Simulation summary

We ran DFT-r2SCAN on orthorhombic Ca₂GaSi₃ (space group Imm2) and found that its ΔE_f is -0.5 eV atom⁻¹. We ran DFT-r2SCAN on orthorhombic HfTaRe(0 1 3) (space group Imma) and found that its E_vac − E_F is 4.0 eV. When orthorhombic RuB₂ is calculated with DFT-r2SCAN, the crystallographic density D_x is 7.55 g/cm3, the decomposition energy (negative if stable) is -13 meV/atom and the DOS at E_F is 0.18 per eV per atom. Measurements on it find a density of 7.567 g/cm³ (X-ray). When HgZn2Se3 (space group Imm2) is calculated with r2SCAN+rVV10, the modulus of rigidity (G) is 23 GPa and the Young's modulus of elasticity is 61 GPa. When SmAlO₃ perovskite is calculated with DFT-r2SCAN, the lattice thermal conductivity along the a axis at 300 K from the Boltzmann transport equation with r2SCAN is 8.52 W/m-K, the r2SCAN lattice thermal conductivity κ_L in the b direction at 300 K from the phonon Boltzmann equation is 7.62 W/m-K, the lattice thermal conductivity κ_L in the c direction at 300 K from the phonon BTE with the r2SCAN functional is 9.93 W/m-K, the phonon mean free path at which the normalized cumulative κ_L reaches 0.5 (BTE with r2SCAN, T = 300 K) is 58.7 nm, the κ_L (avg., isotopically pure, 300 K, r2SCAN-BTE) is 8.80 W/m-K and the four-phonon (4ph) share of scattering among the phonons responsible for heat transport at 300 K from the Peierls–Boltzmann equation in r2SCAN is 5.8 %. We ran DFT-r2SCAN on orthorhombic Cu₂InS₃ (space group Fdd2) and found that its average volume per atom is 20 Å³/atom. We ran r2SCAN+rVV10 on ScBe3As3 (space group R-3) and found that its magnetic moment per atom is 0.0 μB/atom. We ran r2SCAN with the coupling to phonons on tetragonal NbZn₂Al (space group P4/mmm) and found that its r2SCAN electronic specific heat coefficient γ, including any spin-orbit correction is 2.32 mJ/(mol K²). When orthorhombic ZnGaSnSb₃ (space group Imm2) is calculated with r2SCAN+rVV10 (remark: only rough, in a semimetal), the median-to-maximum ratio of the plasma frequencies along the three principal axes is 0.74. We ran r2SCAN+rVV10 on paraguanajuatite (Bi₂Se₃) and found that its crystallographic density D_x is 7.46 g/cm3, its decomposition energy (negative if stable) is -73 meV/atom and its E_coh per atom is 3.06 eV atom⁻¹. As measured, it has a density of 7.5 g/cm³ and a cohesive energy of 2.62 eV per atom (heats of formation). We ran AMSET without the carriers' screening of phonons (r2SCAN's bands fitted to HSE06's, with spin-orbit coupling) on monoclinic Lu₂WO₆ (space group P2/c) and found that its Fröhlich scattering fraction for electrons in the impurity-free crystal at 900 K is 98 %, its thermoelectric power factor (PF) anisotropy ratio, best/worst axis, with electron doping optimised for the best axis (AMSET, T = 900 K) is 2.3, its peak n-type thermoelectric power factor S²σ at 900 K along the most favorable axis, from AMSET is 1.0 μW/(cm K²), its AMSET n-type conductivity at 900 K for n = 10¹⁹ cm⁻³ is 0.00 S/cm and its AMSET-calculated mobility at 900 K for an electron concentration of 10¹⁹ cm⁻³ is 0.0 cm² V⁻¹ s⁻¹. We ran DFT-HSE06 on monoclinic RbIn₃S₅ (space group P2/m) and found that its calculated lowest direct bandgap is 2.11 eV.